Calculated properties

| Formula | Symmetry | Functional | E<sub>f</sub> [eV atom⁻¹] |
|---|---|---|---|
| In<sub>2</sub>TaAlB<sub>8</sub> | P6/mmm | DFT-PBEsol | 0.0 |